Relaxed structures from a DFT study of C substituting for Si at the coincidence interface of Si-terminated CoSi2(111) with two sheets of graphene

They can include metastable forms and reference structures, such as a clean host or a free molecule. Learned potentials proposed many of the starting structures, and made any amorphous part.

A periodic cell (1 C, 32 Co and 63 Si atoms), relaxed in r2SCAN+rVV10:
96
Lattice="10.6141 0 0 0 10.6141 0 0 0 10.6141" pbc="T T T"
Co 6.572 10.271 0.543
Co 4.684 1.597 0.96
Co 9.806 1.74 1.127
Co 1.86 4.385 1.113
Co 7.154 4.409 1.127
Co 4.501 7.051 1.129
Co 9.746 7.122 1.101
Co 1.86 9.718 1.121
Si 3.193 0.433 2.427
Si 8.404 0.435 2.376
Si 3.219 3.037 2.399
Si 5.823 3.068 2.439
Si 0.503 5.747 2.415
Si 0.525 8.39 2.443
Si 5.811 8.457 2.373
Si 0.528 0.434 2.451
Si 5.809 0.442 2.549
Si 0.514 3.083 2.451
Si 8.488 3.084 2.463
Si 3.16 5.73 2.453
Si 5.815 5.728 2.456
Si 8.48 5.729 2.451
Si 3.167 8.378 2.463
Si 8.481 8.385 2.454
Co 1.87 1.749 3.748
Co 7.128 7.123 3.718
Co 9.743 9.736 3.716
Co 7.154 1.742 3.778
Co 4.5 4.383 3.754
Co 9.803 4.42 3.775
Co 1.825 7.062 3.772
Co 4.506 9.713 3.778
Si 0.502 0.429 5.087
Si 3.17 0.429 5.101
Si 5.819 0.43 5.121
Si 8.475 0.434 5.118
Si 0.51 3.059 5.099
Si 3.163 3.083 5.098
Si 5.822 3.078 5.102
Si 8.48 3.082 5.098
Si 0.509 5.737 5.094
Si 3.182 5.737 5.094
Si 5.825 5.739 5.089
Si 8.441 5.747 5.091
Si 0.5 8.423 5.089
Si 3.163 8.382 5.095
Si 5.814 8.391 5.116
Si 8.471 8.391 5.111
Co 4.49 1.757 6.436
Co 1.829 4.415 6.416
Co 7.142 4.384 6.447
Co 4.497 7.077 6.44
Co 9.8 7.062 6.411
Co 1.853 9.721 6.44
Co 7.147 9.718 6.448
Co 9.775 1.749 6.456
Si 5.803 0.439 7.717
Si 0.513 3.083 7.747
Si 3.158 3.095 7.746
Si 3.156 5.739 7.741
Si 8.482 5.73 7.744
Si 0.51 8.382 7.746
Si 0.512 0.429 7.758
Si 3.18 0.415 7.765
Si 8.456 0.432 7.779
Si 8.424 3.036 7.808
Si 5.823 3.059 7.779
Si 0.505 5.737 7.77
Si 5.821 5.739 7.751
Si 3.203 8.423 7.791
Si 5.818 8.386 7.759
Si 8.489 8.377 7.755
Co 1.848 1.757 9.076
Co 4.486 4.418 9.072
Co 9.781 4.383 9.086
Co 1.852 7.077 9.083
Co 7.157 7.051 9.087
Co 9.807 9.713 9.092
Co 4.629 9.809 9.218
Co 6.991 1.599 9.271
C 5.474 0.685 10.054
Si 0.536 0.429 10.403
Si 3.126 0.439 10.392
Si 8.576 0.441 10.397
Si 0.513 3.078 10.41
Si 3.194 3.06 10.408
Si 8.469 3.068 10.408
Si 5.811 3.18 10.4
Si 0.503 5.739 10.409
Si 3.163 5.74 10.409
Si 5.82 5.721 10.404
Si 8.481 5.727 10.403
Si 5.804 8.268 10.391
Si 0.527 8.391 10.402
Si 3.173 8.384 10.403
Si 8.403 8.455 10.394

A periodic cell (1 C, 32 Co and 63 Si atoms), relaxed in r2SCAN+rVV10:
96
Lattice="10.6141 0 0 0 10.6141 0 0 0 10.6141" pbc="T T T"
Co 7.032 1.941 0.254
Co 5.086 10.613 0.257
Si 0.754 0.922 1.272
Si 3.298 0.937 1.263
Si 8.744 0.871 1.326
Si 3.477 3.549 1.256
Si 8.686 3.504 1.276
Si 0.784 3.574 1.285
Si 6.089 3.726 1.262
Si 0.821 6.204 1.262
Si 3.452 6.244 1.285
Si 8.758 6.236 1.286
Si 6.103 6.27 1.274
Si 8.795 8.842 1.304
Si 0.79 8.881 1.286
Si 6.154 8.897 1.327
Si 3.522 8.954 1.275
C 6.397 0.625 1.558
Co 5.088 1.936 2.198
Co 10.057 2.244 2.6
Co 2.17 4.855 2.592
Co 7.419 4.914 2.591
Co 10.117 7.521 2.608
Co 4.781 7.583 2.6
Co 2.111 10.22 2.59
Co 7.489 10.152 2.662
Si 0.791 0.915 3.933
Si 3.521 0.92 3.855
Si 6.152 0.873 3.921
Si 3.508 3.52 3.86
Si 6.106 3.504 3.856
Si 0.791 3.566 3.925
Si 8.755 3.591 3.93
Si 0.83 6.196 3.926
Si 3.46 6.231 3.926
Si 6.112 6.237 3.931
Si 8.769 6.211 3.939
Si 0.814 8.867 3.938
Si 3.431 8.884 3.931
Si 8.796 0.891 3.966
Si 6.133 8.842 3.966
Si 8.81 8.831 3.985
Co 2.176 2.235 5.199
Co 7.429 2.244 5.23
Co 4.794 4.849 5.2
Co 4.779 10.212 5.228
Co 10.097 4.888 5.267
Co 2.137 7.543 5.269
Co 7.435 7.519 5.29
Co 10.12 10.203 5.292
Si 6.103 0.922 6.538
Si 0.82 0.934 6.603
Si 3.453 0.918 6.573
Si 8.759 0.915 6.579
Si 0.8 3.537 6.588
Si 3.438 3.587 6.571
Si 6.111 3.574 6.572
Si 8.755 3.566 6.576
Si 0.803 6.221 6.585
Si 3.491 6.226 6.585
Si 6.092 6.204 6.606
Si 8.752 6.195 6.617
Si 0.831 8.888 6.618
Si 3.46 8.886 6.577
Si 6.111 8.881 6.576
Si 8.77 8.866 6.598
Co 4.767 2.26 7.883
Co 2.119 4.908 7.903
Co 10.098 7.541 7.923
Co 7.419 10.218 7.895
Co 10.029 2.234 7.962
Co 7.421 4.855 7.956
Co 4.791 7.611 7.961
Co 2.17 10.221 7.956
Si 6.091 0.936 9.082
Si 0.785 0.917 9.241
Si 0.788 3.587 9.221
Si 3.435 3.592 9.223
Si 3.439 6.237 9.222
Si 6.111 6.243 9.238
Si 8.756 6.23 9.244
Si 0.794 8.884 9.243
Si 8.758 8.883 9.217
Si 3.476 0.943 9.259
Si 8.685 0.919 9.303
Si 6.085 3.549 9.26
Si 8.686 3.518 9.297
Si 0.799 6.226 9.278
Si 3.507 8.954 9.294
Si 6.105 8.954 9.306
Co 2.098 2.26 10.553
Co 10.029 4.85 10.579
Co 4.767 4.93 10.554
Co 2.176 7.611 10.578
Co 7.429 7.583 10.566
Co 10.056 10.21 10.566

A periodic cell (1 C, 32 Co and 63 Si atoms), relaxed in r2SCAN+rVV10:
96
Lattice="10.6141 0 0 0 10.6141 0 0 0 10.6141" pbc="T T T"
Co 5.088 10.59 0.091
Co 7.48 2.312 0.164
C 6.573 0.781 0.972
Si 3.552 1.144 1.278
Si 1.005 1.157 1.29
Si 9.077 1.151 1.285
Si 3.745 3.74 1.284
Si 1.008 3.822 1.29
Si 8.961 3.8 1.295
Si 6.335 3.913 1.284
Si 1.025 6.453 1.296
Si 3.672 6.485 1.289
Si 6.329 6.491 1.292
Si 8.972 6.469 1.296
Si 1.021 9.119 1.295
Si 3.672 9.128 1.287
Si 6.335 9.099 1.274
Si 8.961 9.144 1.298
Co 5.553 1.911 2.054
Co 7.505 0.022 2.477
Co 10.306 2.494 2.627
Co 2.406 5.085 2.6
Co 7.637 5.145 2.626
Co 5.002 7.819 2.619
Co 10.284 7.812 2.614
Co 2.336 10.455 2.629
Si 3.746 1.15 3.873
Si 8.971 1.162 3.944
Si 6.333 3.746 3.881
Si 1.028 6.457 3.914
Si 3.676 6.479 3.943
Si 6.329 6.484 3.948
Si 6.332 9.143 3.93
Si 8.935 9.175 3.901
Si 1.01 1.157 3.955
Si 1.014 3.818 3.952
Si 3.668 3.822 3.954
Si 8.98 3.829 3.961
Si 8.984 6.463 3.951
Si 1.017 9.111 3.952
Si 3.657 9.124 3.964
Si 6.335 1.149 4.056
Co 2.406 2.468 5.217
Co 5.019 5.085 5.215
Co 7.647 7.82 5.248
Co 7.64 2.495 5.279
Co 10.318 5.142 5.276
Co 2.343 7.777 5.273
Co 4.995 10.457 5.282
Co 10.284 10.454 5.256
Si 1.024 1.166 6.588
Si 3.671 1.158 6.614
Si 6.329 1.157 6.62
Si 8.974 1.163 6.603
Si 1.028 3.781 6.592
Si 3.673 3.814 6.61
Si 6.327 3.819 6.614
Si 8.984 3.817 6.599
Si 1.022 6.459 6.596
Si 3.703 6.454 6.587
Si 6.327 6.454 6.59
Si 8.953 6.462 6.599
Si 1.017 9.137 6.596
Si 3.666 9.112 6.597
Si 6.322 9.122 6.6
Si 8.984 9.113 6.597
Co 5 2.491 7.941
Co 2.345 5.139 7.914
Co 5.002 7.805 7.94
Co 10.311 7.78 7.917
Co 7.655 10.44 7.93
Co 2.357 10.453 7.938
Co 10.28 2.481 7.951
Co 7.645 5.111 7.959
Si 6.333 1.144 9.2
Si 1.016 3.819 9.246
Si 3.667 6.461 9.249
Si 1.024 9.108 9.241
Si 8.99 9.114 9.244
Si 1.021 1.164 9.255
Si 3.667 1.16 9.254
Si 8.953 1.158 9.283
Si 3.661 3.83 9.256
Si 6.33 3.79 9.281
Si 8.927 3.761 9.312
Si 1.016 6.459 9.273
Si 6.322 6.469 9.257
Si 8.982 6.463 9.251
Si 6.313 9.133 9.263
Si 3.702 9.159 9.287
Co 2.337 2.498 10.59
Co 4.998 5.147 10.595
Co 10.277 5.116 10.588
Co 2.36 7.807 10.584
Co 7.652 7.806 10.578
Co 10.315 10.437 10.572

A periodic cell (32 Co and 64 Si atoms), relaxed in r2SCAN+rVV10:
96
Lattice="10.6141 0 0 0 10.6141 0 0 0 10.6141" pbc="T T T"
Si 1.025 1.148 1.283
Si 6.332 1.148 1.283
Si 3.678 1.153 1.287
Si 8.985 1.153 1.287
Si 1.024 3.807 1.287
Si 3.679 3.801 1.283
Si 6.331 3.807 1.287
Si 8.986 3.801 1.283
Si 1.026 6.455 1.283
Si 3.678 6.46 1.287
Si 6.333 6.455 1.283
Si 8.985 6.46 1.287
Si 1.024 9.114 1.287
Si 3.679 9.108 1.283
Si 6.331 9.114 1.287
Si 8.986 9.108 1.283
Co 5.005 2.478 2.612
Co 10.312 2.477 2.612
Co 2.352 5.13 2.611
Co 7.659 5.131 2.612
Co 5.005 7.784 2.612
Co 10.313 7.784 2.612
Co 2.352 10.438 2.612
Co 7.659 10.438 2.612
Si 3.679 1.148 3.936
Si 8.986 1.148 3.937
Si 1.024 1.153 3.94
Si 6.331 1.153 3.94
Si 1.026 3.801 3.936
Si 3.678 3.806 3.94
Si 6.333 3.801 3.936
Si 8.985 3.807 3.94
Si 1.025 6.46 3.94
Si 3.679 6.455 3.936
Si 6.331 6.46 3.94
Si 8.986 6.455 3.937
Si 1.026 9.108 3.937
Si 3.678 9.114 3.94
Si 6.332 9.108 3.937
Si 8.985 9.114 3.94
Co 2.352 2.477 5.265
Co 7.659 2.477 5.265
Co 5.005 5.13 5.265
Co 10.313 5.131 5.265
Co 2.352 7.784 5.265
Co 7.659 7.784 5.265
Co 5.005 10.438 5.265
Co 10.312 10.438 5.265
Si 1.026 1.148 6.59
Si 6.333 1.148 6.59
Si 3.678 1.153 6.594
Si 8.985 1.153 6.594
Si 1.025 3.807 6.594
Si 3.679 3.801 6.59
Si 6.332 3.807 6.594
Si 8.986 3.801 6.59
Si 1.026 6.455 6.59
Si 3.678 6.46 6.593
Si 6.332 6.455 6.59
Si 8.985 6.46 6.594
Si 1.025 9.114 6.594
Si 3.679 9.108 6.59
Si 6.332 9.114 6.594
Si 8.986 9.108 6.59
Co 5.005 2.477 7.919
Co 10.312 2.477 7.919
Co 2.352 5.131 7.918
Co 7.659 5.131 7.919
Co 5.005 7.784 7.918
Co 10.312 7.784 7.919
Co 2.352 10.438 7.919
Co 7.659 10.438 7.919
Si 3.679 1.148 9.243
Si 8.986 1.148 9.243
Si 1.024 1.153 9.247
Si 6.332 1.153 9.248
Si 1.026 3.801 9.243
Si 3.678 3.807 9.247
Si 6.332 3.801 9.243
Si 8.985 3.807 9.247
Si 1.025 6.46 9.247
Si 3.679 6.455 9.243
Si 6.332 6.46 9.247
Si 8.986 6.455 9.244
Si 1.026 9.108 9.244
Si 3.678 9.114 9.247
Si 6.332 9.108 9.243
Si 8.985 9.114 9.247
Co 2.352 2.477 10.572
Co 7.659 2.478 10.572
Co 5.005 5.131 10.572
Co 10.312 5.131 10.572
Co 2.352 7.784 10.572
Co 7.659 7.784 10.572
Co 5.005 10.438 10.572
Co 10.312 10.438 10.572

A periodic cell (85 C, 36 Co and 71 Si atoms), relaxed in r2SCAN+rVV10 with the first 69 atoms held:
192
Lattice="5.6295 9.7506 0 -11.259 0 0 0 0 20.6422" pbc="T T T"
C -9.938 0.454 15.361
C -2.432 0.453 15.366
C -4.844 0.918 15.366
C -1.091 0.918 15.361
C -7.257 1.382 15.364
C -3.504 1.382 15.369
C -9.669 1.847 15.358
C -5.916 1.847 15.364
C -8.33 2.31 15.364
C -0.823 2.311 15.358
C -3.235 2.775 15.366
C 0.517 2.775 15.361
C -5.648 3.239 15.358
C -1.894 3.239 15.364
C -8.061 3.704 15.366
C -4.308 3.704 15.361
C -6.72 4.168 15.361
C 0.786 4.169 15.366
C -1.627 4.632 15.364
C 2.126 4.632 15.369
C -4.04 5.097 15.358
C -0.287 5.098 15.364
C -6.452 5.561 15.358
C -2.7 5.56 15.364
C -5.112 6.025 15.361
C 2.394 6.025 15.366
C -0.019 6.489 15.358
C 3.735 6.489 15.364
C -2.432 6.954 15.366
C 1.321 6.954 15.361
C -4.844 7.419 15.366
C -1.091 7.419 15.361
C -3.504 7.883 15.369
C 4.002 7.883 15.364
C -5.916 8.348 15.364
C 1.59 8.347 15.358
C -0.823 8.812 15.358
C 2.929 8.811 15.364
C -3.236 9.276 15.366
C 0.517 9.275 15.361
C -1.895 9.74 15.364
C 5.611 9.74 15.358
Si -9.134 0.296 18.769
Si -5.378 0.299 18.769
Si -1.629 0.3 18.769
Si -3.504 3.547 18.769
Si 0.252 3.55 18.769
Si -7.258 3.551 18.769
Si -5.378 6.8 18.769
Si -1.629 6.801 18.769
Si 2.125 6.797 18.769
Co -9.133 2.464 19.424
Co -5.382 2.466 19.424
Co -1.626 2.467 19.424
Co -7.255 5.717 19.424
Co -3.503 5.714 19.424
Co 0.248 5.716 19.424
Co -5.382 8.966 19.424
Co -1.626 8.968 19.424
Co 2.126 8.964 19.424
Si -7.257 1.382 20.189
Si -3.504 1.382 20.186
Si 0.249 1.382 20.189
Si -5.38 4.632 20.189
Si -1.627 4.632 20.189
Si 2.126 4.632 20.186
Si -3.504 7.883 20.186
Si 0.249 7.883 20.189
Si 4.002 7.883 20.189
Si -9.132 2.462 1.068
Si -5.382 2.465 1.071
Si -1.635 2.457 1.071
Si -7.255 5.713 1.067
Si -3.507 5.709 1.067
Si 0.249 5.714 1.067
Si -5.384 8.966 1.066
Si -1.626 8.971 1.067
Si 2.127 8.974 1.07
Co 0.249 1.379 1.845
Co -1.631 4.623 1.843
Co 2.126 4.631 1.844
Co -3.506 7.882 1.834
Co 0.254 7.887 1.841
Co 4.003 7.882 1.844
Co -7.257 1.382 1.854
Co -3.513 1.385 1.863
Co -5.381 4.631 1.853
Si -1.627 6.797 2.542
Si -9.135 0.295 2.586
Si -5.386 0.297 2.612
Si -1.631 0.299 2.581
Si -7.257 3.548 2.585
Si -3.508 3.55 2.612
Si 0.25 3.545 2.576
Si -5.38 6.8 2.585
Si 2.128 6.798 2.575
Si 0.241 1.362 4.143
Si -1.628 4.6 4.136
Si 2.13 4.616 4.14
Si -3.496 7.865 4.125
Si 0.265 7.881 4.135
Si 4.004 7.88 4.142
Si -7.278 1.373 4.153
Si -3.546 1.393 4.171
Si -5.394 4.635 4.153
Co -1.603 6.772 4.83
Co -9.146 0.269 4.898
Co -5.43 0.28 4.938
Co -1.656 0.301 4.88
Co -7.261 3.537 4.897
Co 0.247 3.519 4.881
Co -3.522 3.58 4.939
Co -5.372 6.805 4.897
Co 2.138 6.796 4.88
Si 0.292 5.678 5.605
Si -5.421 8.976 5.64
Si -9.135 2.445 5.652
Si -5.391 2.459 5.673
Si -1.644 2.461 5.657
Si -7.253 5.708 5.65
Si -3.497 5.751 5.667
Si -1.666 8.922 5.67
Si 2.108 8.962 5.656
Si -1.468 6.691 7.031
Si -5.48 0.247 7.232
Si -9.176 0.257 7.176
Si -1.664 0.305 7.187
Si -7.268 3.542 7.201
Si 0.26 3.516 7.188
Si -3.519 3.641 7.233
Si -5.376 6.838 7.176
Si 2.148 6.785 7.187
Co -9.128 2.407 7.936
Co -1.668 2.495 7.939
Co -7.215 5.72 7.933
Co 0.291 5.677 7.913
Co -5.376 8.95 7.947
Co 2.065 8.964 7.94
Co -5.398 2.461 7.959
Co -3.389 6.133 8.001
Co -1.949 8.632 8.003
C -3.789 8.024 8.171
Si -3.511 1.372 8.548
Si -7.286 1.271 8.602
Si 0.187 1.383 8.583
Si -1.626 4.636 8.579
Si 2.157 4.601 8.592
Si -5.311 4.692 8.597
Si 0.232 7.859 8.573
Si 3.957 7.914 8.589
C -6.215 0.411 11.981
C -2.463 0.412 11.989
C -8.63 0.876 11.976
C -4.876 0.875 11.989
C -7.288 1.34 11.98
C 0.218 1.34 11.988
C -9.7 1.804 11.989
C -2.195 1.805 11.991
C -4.608 2.269 11.991
C -0.855 2.269 11.993
C -7.02 2.734 11.991
C -3.267 2.733 11.988
C -5.68 3.197 11.995
C 1.827 3.197 11.993
C -8.092 3.662 11.993
C -0.586 3.661 11.988
C -3 4.126 11.979
C 0.754 4.125 11.991
C -5.412 4.59 11.989
C -1.659 4.59 11.975
C -7.824 5.055 11.994
C -4.071 5.055 11.976
C -6.484 5.519 11.99
C 1.021 5.519 11.991
C -1.39 5.984 11.971
C 2.362 5.983 11.991
C -3.803 6.448 11.958
C -0.05 6.447 11.984
C -6.215 6.911 11.975
C -2.463 6.912 11.957
C -4.876 7.376 11.959
C 2.63 7.376 11.988
C 0.218 7.84 11.984
C 3.971 7.84 11.979
C -2.195 8.305 11.957
C 1.559 8.305 11.992
C -4.608 8.769 11.961
C -0.855 8.769 11.974
C -3.268 9.233 11.959
C 4.239 9.234 11.982
C 1.827 9.697 11.991
C 5.579 9.697 11.979

A periodic cell (85 C, 36 Co and 71 Si atoms), relaxed in r2SCAN+rVV10 with the first 69 atoms held:
192
Lattice="5.6295 9.7506 0 -11.259 0 0 0 0 20.6422" pbc="T T T"
C -9.938 0.454 15.361
C -2.432 0.453 15.366
C -4.844 0.918 15.366
C -1.091 0.918 15.361
C -7.257 1.382 15.364
C -3.504 1.382 15.369
C -9.669 1.847 15.358
C -5.916 1.847 15.364
C -8.33 2.31 15.364
C -0.823 2.311 15.358
C -3.235 2.775 15.366
C 0.517 2.775 15.361
C -5.648 3.239 15.358
C -1.894 3.239 15.364
C -8.061 3.704 15.366
C -4.308 3.704 15.361
C -6.72 4.168 15.361
C 0.786 4.169 15.366
C -1.627 4.632 15.364
C 2.126 4.632 15.369
C -4.04 5.097 15.358
C -0.287 5.098 15.364
C -6.452 5.561 15.358
C -2.7 5.56 15.364
C -5.112 6.025 15.361
C 2.394 6.025 15.366
C -0.019 6.489 15.358
C 3.735 6.489 15.364
C -2.432 6.954 15.366
C 1.321 6.954 15.361
C -4.844 7.419 15.366
C -1.091 7.419 15.361
C -3.504 7.883 15.369
C 4.002 7.883 15.364
C -5.916 8.348 15.364
C 1.59 8.347 15.358
C -0.823 8.812 15.358
C 2.929 8.811 15.364
C -3.236 9.276 15.366
C 0.517 9.275 15.361
C -1.895 9.74 15.364
C 5.611 9.74 15.358
Si -9.134 0.296 18.769
Si -5.378 0.299 18.769
Si -1.629 0.3 18.769
Si -3.504 3.547 18.769
Si 0.252 3.55 18.769
Si -7.258 3.551 18.769
Si -5.378 6.8 18.769
Si -1.629 6.801 18.769
Si 2.125 6.797 18.769
Co -9.133 2.464 19.424
Co -5.382 2.466 19.424
Co -1.626 2.467 19.424
Co -7.255 5.717 19.424
Co -3.503 5.714 19.424
Co 0.248 5.716 19.424
Co -5.382 8.966 19.424
Co -1.626 8.968 19.424
Co 2.126 8.964 19.424
Si -7.257 1.382 20.189
Si -3.504 1.382 20.186
Si 0.249 1.382 20.189
Si -5.38 4.632 20.189
Si -1.627 4.632 20.189
Si 2.126 4.632 20.186
Si -3.504 7.883 20.186
Si 0.249 7.883 20.189
Si 4.002 7.883 20.189
Si -9.134 2.465 1.067
Si -5.38 2.46 1.068
Si -1.63 2.465 1.069
Si -7.26 5.716 1.067
Si -3.5 5.714 1.068
Si 0.248 5.72 1.07
Si -5.383 8.964 1.068
Si -1.623 8.961 1.071
Si 2.12 8.961 1.07
Co -7.256 1.379 1.846
Co -3.505 1.378 1.844
Co 0.248 1.381 1.845
Co -5.377 4.629 1.836
Co -1.626 4.633 1.846
Co 2.123 4.634 1.845
Co -3.502 7.881 1.843
Co 3.998 7.881 1.848
Co 0.249 7.881 1.861
Si -9.136 0.298 2.576
Si -5.381 0.298 2.598
Si -1.628 0.298 2.58
Si -7.257 3.549 2.566
Si -3.502 3.547 2.582
Si 0.249 3.549 2.578
Si -5.381 6.797 2.567
Si -1.628 6.798 2.597
Si 2.125 6.798 2.601
Si -7.269 1.369 4.143
Si -3.512 1.373 4.144
Si 0.238 1.372 4.142
Si -5.393 4.624 4.131
Si -1.638 4.621 4.145
Si 2.112 4.629 4.145
Si -3.513 7.876 4.141
Si 3.985 7.871 4.147
Si 0.237 7.874 4.17
Co -9.142 0.287 4.88
Co -5.391 0.308 4.911
Co -1.641 0.282 4.885
Co -7.268 3.536 4.862
Co -3.517 3.541 4.888
Co 0.242 3.544 4.884
Co -5.389 6.79 4.864
Co -1.655 6.78 4.91
Co 2.125 6.783 4.92
Si -1.626 2.448 5.631
Si -9.149 2.451 5.646
Si -5.389 8.961 5.647
Si -5.398 2.472 5.664
Si -7.254 5.697 5.662
Si -3.532 5.704 5.664
Si 0.235 5.707 5.665
Si -1.635 8.955 5.662
Si 2.112 8.957 5.666
Si -7.333 3.535 7.127
Si -3.481 3.52 7.138
Si -5.421 6.845 7.129
Si -9.152 0.292 7.179
Si -1.642 0.297 7.191
Si -5.403 0.353 7.218
Si 0.228 3.537 7.189
Si -1.698 6.766 7.216
Si 2.157 6.765 7.228
Co -9.15 2.45 7.937
Co -1.657 2.464 7.916
Co 0.221 5.712 7.943
Co -5.391 8.961 7.939
Co -1.643 8.958 7.94
Co 2.099 8.967 7.945
Co -5.427 2.663 8.001
Co -3.71 5.632 8
Co -7.19 5.658 7.952
C -4.899 4.339 8.331
Si -7.262 1.365 8.588
Si -3.541 1.388 8.594
Si 0.214 1.385 8.6
Si -1.665 4.635 8.6
Si 2.09 4.63 8.587
Si -3.505 7.87 8.582
Si 0.221 7.88 8.558
Si 3.971 7.887 8.595
C -6.211 0.443 11.987
C -2.458 0.444 11.993
C -8.624 0.908 11.991
C -4.871 0.908 11.985
C -7.283 1.372 11.981
C 0.223 1.372 12.001
C -9.695 1.837 11.998
C -2.19 1.837 11.993
C -4.603 2.301 11.976
C -0.85 2.301 11.999
C -7.014 2.766 11.974
C -3.262 2.765 11.98
C -5.675 3.23 11.969
C 1.832 3.229 11.991
C -8.087 3.694 11.978
C -0.581 3.693 11.991
C -2.995 4.158 11.974
C 0.759 4.158 11.991
C -5.406 4.622 11.964
C -1.654 4.622 11.98
C -7.819 5.087 11.972
C -4.067 5.086 11.968
C -6.478 5.551 11.965
C 1.026 5.551 11.99
C -1.385 6.016 11.986
C 2.367 6.016 11.982
C -3.798 6.479 11.975
C -0.045 6.479 11.994
C -6.21 6.944 11.972
C -2.458 6.944 11.984
C -4.871 7.408 11.979
C 2.635 7.409 11.985
C 0.223 7.873 11.996
C 3.976 7.873 11.98
C -2.19 8.338 11.992
C 1.564 8.337 11.995
C -4.603 8.801 11.992
C -0.85 8.802 11.995
C -3.263 9.266 11.992
C 4.244 9.266 11.992
C 1.832 9.73 11.992
C 5.584 9.729 11.998

A periodic cell (85 C, 36 Co and 71 Si atoms), relaxed in r2SCAN+rVV10 with the first 69 atoms held:
192
Lattice="5.6295 9.7506 0 -11.259 0 0 0 0 20.6422" pbc="T T T"
C -9.938 0.454 15.361
C -2.432 0.453 15.366
C -4.844 0.918 15.366
C -1.091 0.918 15.361
C -7.257 1.382 15.364
C -3.504 1.382 15.369
C -9.669 1.847 15.358
C -5.916 1.847 15.364
C -8.33 2.31 15.364
C -0.823 2.311 15.358
C -3.235 2.775 15.366
C 0.517 2.775 15.361
C -5.648 3.239 15.358
C -1.894 3.239 15.364
C -8.061 3.704 15.366
C -4.308 3.704 15.361
C -6.72 4.168 15.361
C 0.786 4.169 15.366
C -1.627 4.632 15.364
C 2.126 4.632 15.369
C -4.04 5.097 15.358
C -0.287 5.098 15.364
C -6.452 5.561 15.358
C -2.7 5.56 15.364
C -5.112 6.025 15.361
C 2.394 6.025 15.366
C -0.019 6.489 15.358
C 3.735 6.489 15.364
C -2.432 6.954 15.366
C 1.321 6.954 15.361
C -4.844 7.419 15.366
C -1.091 7.419 15.361
C -3.504 7.883 15.369
C 4.002 7.883 15.364
C -5.916 8.348 15.364
C 1.59 8.347 15.358
C -0.823 8.812 15.358
C 2.929 8.811 15.364
C -3.236 9.276 15.366
C 0.517 9.275 15.361
C -1.895 9.74 15.364
C 5.611 9.74 15.358
Si -9.134 0.296 18.769
Si -5.378 0.299 18.769
Si -1.629 0.3 18.769
Si -3.504 3.547 18.769
Si 0.252 3.55 18.769
Si -7.258 3.551 18.769
Si -5.378 6.8 18.769
Si -1.629 6.801 18.769
Si 2.125 6.797 18.769
Co -9.133 2.464 19.424
Co -5.382 2.466 19.424
Co -1.626 2.467 19.424
Co -7.255 5.717 19.424
Co -3.503 5.714 19.424
Co 0.248 5.716 19.424
Co -5.382 8.966 19.424
Co -1.626 8.968 19.424
Co 2.126 8.964 19.424
Si -7.257 1.382 20.189
Si -3.504 1.382 20.186
Si 0.249 1.382 20.189
Si -5.38 4.632 20.189
Si -1.627 4.632 20.189
Si 2.126 4.632 20.186
Si -3.504 7.883 20.186
Si 0.249 7.883 20.189
Si 4.002 7.883 20.189
Si -9.134 2.465 1.067
Si -5.38 2.465 1.069
Si -1.629 2.46 1.068
Si -7.257 5.72 1.07
Si -3.509 5.714 1.068
Si 0.25 5.716 1.067
Si -5.387 8.961 1.071
Si -1.627 8.964 1.068
Si 2.13 8.961 1.07
Co -7.257 1.381 1.844
Co -3.503 1.378 1.843
Co 0.247 1.378 1.846
Co -5.383 4.633 1.845
Co -1.632 4.629 1.836
Co 2.127 4.634 1.844
Co -3.507 7.881 1.844
Co 0.252 7.881 1.847
Co 4.001 7.881 1.861
Si -9.133 0.297 2.576
Si -5.38 0.298 2.578
Si -1.628 0.297 2.597
Si -7.257 3.548 2.578
Si -3.507 3.546 2.58
Si 0.248 3.548 2.566
Si -5.381 6.797 2.596
Si -1.628 6.796 2.567
Si 2.125 6.797 2.599
Si -7.265 1.373 4.142
Si -3.515 1.373 4.144
Si 0.243 1.37 4.144
Si -5.39 4.621 4.145
Si -1.635 4.625 4.131
Si 2.119 4.63 4.144
Si -3.514 7.877 4.142
Si 0.247 7.872 4.146
Si 3.996 7.875 4.169
Co -9.145 0.288 4.88
Co -5.388 0.282 4.884
Co -1.636 0.308 4.91
Co -7.271 3.544 4.883
Co -3.511 3.54 4.886
Co 0.239 3.539 4.863
Co -5.373 6.78 4.909
Co -1.638 6.79 4.863
Co 2.107 6.784 4.917
Si -5.403 2.449 5.63
Si -9.139 2.452 5.646
Si -1.637 8.961 5.647
Si -1.628 2.472 5.663
Si -7.263 5.707 5.662
Si -3.495 5.705 5.663
Si 0.228 5.7 5.66
Si -5.391 8.955 5.662
Si 2.12 8.958 5.664
Si -3.547 3.517 7.136
Si 0.303 3.54 7.128
Si -1.605 6.842 7.129
Si -9.133 0.293 7.179
Si -5.386 0.297 7.188
Si -1.624 0.352 7.215
Si -7.257 3.537 7.188
Si -5.328 6.767 7.215
Si 2.08 6.768 7.224
Co -9.138 2.451 7.937
Co -5.373 2.464 7.915
Co -7.246 5.713 7.941
Co 0.172 5.666 7.949
Co -5.384 8.958 7.939
Co -1.637 8.96 7.939
Co 2.133 8.969 7.944
Co -1.603 2.661 7.999
Co -3.319 5.63 7.998
C -2.133 4.335 8.333
Si -7.244 1.385 8.606
Si -3.489 1.389 8.593
Si 0.232 1.365 8.581
Si -5.363 4.634 8.592
Si 2.143 4.631 8.585
Si -3.522 7.868 8.581
Si 0.261 7.891 8.588
Si 4.009 7.881 8.566
C -6.2 0.442 11.992
C -2.447 0.443 11.992
C -8.614 0.907 11.991
C -4.86 0.907 11.994
C -7.273 1.371 11.988
C 0.233 1.371 11.992
C -9.685 1.836 11.992
C -2.179 1.836 11.986
C -4.592 2.3 11.993
C -0.839 2.3 11.983
C -7.004 2.765 11.993
C -3.252 2.765 11.984
C -5.664 3.228 11.997
C 1.842 3.228 11.988
C -8.076 3.693 11.992
C -0.571 3.693 11.972
C -2.983 4.158 11.975
C 0.769 4.157 11.979
C -5.396 4.622 11.995
C -1.643 4.621 11.966
C -7.808 5.087 11.994
C -4.055 5.086 11.986
C 1.038 5.55 11.983
C -6.469 5.551 11.998
C -1.375 6.014 11.971
C 2.378 6.015 11.989
C -3.787 6.478 11.985
C -0.035 6.478 11.981
C -6.2 6.942 11.991
C -2.447 6.943 11.98
C -4.86 7.407 11.99
C 2.645 7.408 11.99
C 0.234 7.872 11.991
C 3.987 7.872 11.988
C -2.179 8.336 11.988
C 1.574 8.336 11.996
C -4.592 8.8 11.993
C -0.839 8.801 11.993
C -3.252 9.265 11.991
C 4.255 9.265 11.991
C 1.842 9.729 11.995
C 5.595 9.729 11.996
